Calculated properties

monoclinic Ga3BN2Sb2 (Pm, #6) by DFT (LDA) -> density of states within about 0.2 eV of the Fermi level 0.244 states/eV per atom
monoclinic CrNbMo2W2C6 (Cm, #8) by LAK -> density of states within about 0.4 eV of the Fermi level 0.326 states/eV per atom
rhombohedral CuCo3TaTi (R3m, #160) by DFT-HSE06 (remark: doubtful: it includes the strain energy of another functional's geometry) -> formation energy 0.29 eV per atom
inverse spinel nickel gallium oxide (Imma, #74) by DFT-HSE06 -> magnetic moment 0.29 μB per atom
tetragonal LiNi5P (P4/mmm, #123), uniaxial strain ∥ [110]: +4.5% by DFT-HSE06 (remark: doubtful: the cells may be in different spin or electronic states, so their differences needn't come from the stated change) -> magnetic moment 0.16 μB per atom
orthorhombic Pd2Fe5Mn (Pmmm, #47), (001) in-plane biaxial strain of -2% by DFT-r2SCAN -> longest distance from Fe to its first shell of neighbours 3.358 Å, strain normal to the (001) plane 3.667 %
rhombohedral Bi2CdS4 (R-3m, #166) by rev-vdW-DF2 -> lowest optical phonon at the zone centre (negative if imaginary) 35.34 cm⁻¹
orthorhombic zinc metasilicate (Amm2, #38) by SevenNet-0 (machine-learned potential) -> shear modulus (Hill average) 42.96 GPa, Young's modulus (Hill average) 112.5 GPa, Poisson's ratio (Hill average) 0.309, longitudinal speed of sound in a polycrystal 6.653 km/s, transverse speed of sound in a polycrystal 3.497 km/s, elastic Debye temperature 490.5 K